## Mg30MnO32Zn (P4/mmm)
r2SCAN+U results
shortest Mg–O bond length: 2.05 Å
shortest Zn–O bond length: 2.07 Å
shortest Mn–O bond length: 2.15 Å

## Cs2HgI4 (P21/m)
r2SCAN+rVV10 results
shortest Hg–I bond length: 2.78 Å
shortest Cs–I bond length: 3.78 Å

## Br6CaCsPu (P-31c)
r2SCAN+U results
shortest Pu–Br bond length: 2.89 Å
shortest Ca–Br bond length: 2.90 Å
shortest Cs–Br bond length: 3.65 Å

## Cu3Si (Pmmm)
r2SCAN results
smallest copper–copper separation d_min: 2.49 Å
shortest Cu–Si bond length: 2.50 Å

## Sr2LaAu (P4mm)
r2SCAN results
shortest La–Au bond length: 3.14 Å
shortest Sr–Au bond length: 3.42 Å
smallest strontium–strontium separation d_min: 3.88 Å

## Ir2PdSc3Sn3 (P-62m)
r2SCAN results
shortest Pd–Sn bond length: 2.73 Å
shortest Ir–Sn bond length: 2.76 Å
shortest Sc–Ir bond length: 2.88 Å

## Sn3V12W (Pmmm)
r2SCAN results
smallest vanadium–vanadium separation d_min: 2.31 Å
shortest V–W bond length: 2.65 Å
shortest V–Sn bond length: 2.75 Å

## As3Ca2Ni4Zn (P-4m2)
r2SCAN results
shortest Ni–As bond length: 2.32 Å
shortest Ni–Zn bond length: 2.37 Å
shortest Ca–As bond length: 3.08 Å

## CaZn9Zr2 (R-3m)
r2SCAN results
smallest zinc–zinc separation d_min: 2.57 Å
shortest Zr–Zn bond length: 2.98 Å
shortest Ca–Zn bond length: 3.03 Å

## AcInLi2S4 (I-42m)
r2SCAN results
shortest In–S bond length: 2.46 Å
shortest Li–S bond length: 2.48 Å
shortest Ac–S bond length: 3.09 Å

## CHfNbSn (P-3m1)
r2SCAN results
shortest Nb–C bond length: 2.21 Å
shortest Hf–C bond length: 2.27 Å
shortest Nb–Sn bond length: 2.98 Å

## Ca2Mg2Y (Cmmm)
r2SCAN results
shortest Y–Mg bond length: 3.29 Å
shortest Ca–Mg bond length: 3.42 Å

## As2PtRb2S6 (P-3)
r2SCAN+rVV10 results
shortest As–S bond length: 2.27 Å
shortest Pt–S bond length: 2.40 Å
shortest Rb–S bond length: 3.34 Å

## Ag5GaZn (P4/mmm)
r2SCAN results
shortest Ag–Zn bond length: 2.61 Å
smallest silver–silver separation d_min: 2.85 Å
shortest Ag–Ga bond length: 2.85 Å

## As2Co2CuO8 (P-1)
r2SCAN+U results
shortest As–O bond length: 1.67 Å
shortest Cu–O bond length: 1.91 Å
shortest Co–O bond length: 2.00 Å

## GaMoZr2 (P4/mmm)
r2SCAN results
shortest Zr–Ga bond length: 2.90 Å
shortest Zr–Mo bond length: 2.90 Å

## Eu2MgNpO6 (C2/m)
r2SCAN+U results
shortest Mg–O bond length: 2.05 Å
shortest Np–O bond length: 2.08 Å
shortest Eu–O bond length: 2.42 Å

## Fe2Ti3V (P4/mmm)
r2SCAN results
shortest Ti–Fe bond length: 2.56 Å
shortest Ti–V bond length: 2.71 Å

## LiSe4V2 (C2/m)
r2SCAN results
shortest V–Se bond length: 2.49 Å
shortest Li–Se bond length: 2.64 Å

## Cl6InSnV (P312)
r2SCAN+U+rVV10 results
shortest V–Cl bond length: 2.41 Å
shortest Sn–Cl bond length: 2.80 Å
shortest In–Cl bond length: 3.10 Å

## Ni2Pt7 (P-31m)
r2SCAN results
shortest Ni–Pt bond length: 2.66 Å
smallest platinum–platinum separation d_min: 2.68 Å

## CuIn3La3Rh2 (P-62m)
r2SCAN results
shortest Cu–In bond length: 2.77 Å
shortest Rh–In bond length: 2.94 Å
shortest La–Rh bond length: 3.09 Å

## Gd3Sn7 (Cmmm)
r2SCAN results
smallest tin–tin separation d_min: 2.96 Å
shortest Gd–Sn bond length: 3.13 Å

## CrCs2Pu2Se6 (C2/m)
r2SCAN+rVV10 results
shortest Cr–Se bond length: 2.61 Å
shortest Pu–Se bond length: 2.85 Å
shortest Cs–Se bond length: 3.55 Å